1. bare molybdenum(110), H2O adsorbed on a full inhibitor layer of acetylacetone (enol) (bound by Hacac → C5H7O2* + ½ H2; 3.3 per nm²), A = 1.54 nm² per cell: r2SCAN+rVV10 (remark: includes a rearrangement of the surface; the reference surface relaxed to a lower form) nearest-neighbor distance from the molecule's O to surface Mo 2.23 Å, nearest-neighbor distance from the molecule's H to surface O 1.57 Å, largest O-H bond stretch on adsorption 4 %, net Bader charge of the adsorbed molecule 0.01 e